Computed values

Crystal & Symmetry & Case & Method & Result \\
\hline
CsPbBr2I & P4/mmm & +0.8% uniaxial strain along [110] & GGA-PBEsol & unit-cell edge length a 5.888 angstrom; lattice parameter c 6.281 angstrom; ρ$_{calc}$ 4.780 g/cm^3; mean distance to the closest neighbouring atom 3.222 angstrom; min. I–1NN distance 3.141 angstrom; longest I bond length in the first coordination shell 3.141 angstrom \\
KCu3O2 & R-3m & at 2.5 GPa & r2SCAN+D3(BJ) & calculated minimum direct band gap 1.808 eV \\
Ir2NiCu & I4/mmm & - & GGA-PBEsol & electronic density of states near the Fermi level (within about 0.2 eV) 1.348 states/eV per atom; Fermi-surface average of v$_{F}$ 2.873 10⁵ m/s \\
ordered LiCl$_{0.75}$Br$_{0.25}$ & #65 & -3% strain along the [100] axis, no transverse cell relaxation & HSE06@PBE & calculated energy gap 6.80 eV \\